Formula; Symmetry; Method; Result
HfNbN2; Pbcm; r2SCAN; "average atomic basin volume of hafnium from Bader analysis 11.0 Å³; average atomic basin volume of niobium from Bader analysis 12.1 Å³; average atomic basin volume of nitrogen from Bader analysis 10.7 Å³"
monoclinic SmNd2Cs3S6; C2/m; r²SCAN+rVV10; "average atomic basin volume of cesium from Bader analysis 36.3 Å³; average atomic basin volume of neodymium from Bader analysis 19.4 Å³; average atomic basin volume of samarium from Bader analysis 18.2 Å³; average atomic basin volume of sulfur from Bader analysis 33.5 Å³"
rhombohedral WCs6Cl12; R-3; r²SCAN+rVV10; "average atomic basin volume of cesium from Bader analysis 38.4 Å³; average atomic basin volume of tungsten from Bader analysis 11.0 Å³; average atomic basin volume of chlorine from Bader analysis 33.9 Å³"
monoclinic ordered Hf0.5Ti0.5O2; P2/c; r2SCAN; "average atomic basin volume of hafnium from Bader analysis 9.7 Å³; average atomic basin volume of titanium from Bader analysis 6.9 Å³; average atomic basin volume of oxygen from Bader analysis 11.6 Å³"
cubic IrAmRa2O6; Fm-3m; r2SCAN; "average atomic basin volume of radium from Bader analysis 25.1 Å³; average atomic basin volume of americium from Bader analysis 15.8 Å³; average atomic basin volume of iridium from Bader analysis 11.6 Å³; average atomic basin volume of oxygen from Bader analysis 12.7 Å³"
Pt7GaGe2; I4/mmm; r2SCAN; "average atomic basin volume of platinum from Bader analysis 18.1 Å³; average atomic basin volume of gallium from Bader analysis 10.5 Å³; average atomic basin volume of germanium from Bader analysis 10.8 Å³"
TiMnP; Pnma; r2SCAN; "average atomic basin volume of titanium from Bader analysis 9.8 Å³; average atomic basin volume of manganese from Bader analysis 11.4 Å³; average atomic basin volume of phosphorus from Bader analysis 17.6 Å³"
triclinic V6Fe4Cu3O24; P-1; r²SCAN+U; "average atomic basin volume of copper from Bader analysis 10.6 Å³; average atomic basin volume of iron from Bader analysis 7.6 Å³; average atomic basin volume of vanadium from Bader analysis 7.5 Å³; average atomic basin volume of oxygen from Bader analysis 14.5 Å³"